Task: estimate the r²SCAN + spin-orbit coupling result for RhSbTe [No. 29].
Answer: spin splitting of the valence band 39 meV and conduction-electron spin splitting 0.00 meV

Q: What does r²SCAN + spin-orbit coupling give for CsGeBrF2 [No. 11]?
A: The spin splitting of the valence band is 0.00 meV, the spin-splitting coefficient αVB is 0.00 eV Å, the conduction-electron spin splitting is 0.00 meV and the SOC-induced spin-splitting parameter α (conduction band) is 0.00 eV Å.